DFT results

Task: estimate the CHGNet 0.3.0 (machine-learned potential) result for Ta2NbSi6 (space group C222, No. 21).
Answer: volume per atom 15 A^3/atom

Q: What does MS2 give for Janus SnSSe?
A: The calculated lowest direct band-gap energy E_dir is 1.647 eV.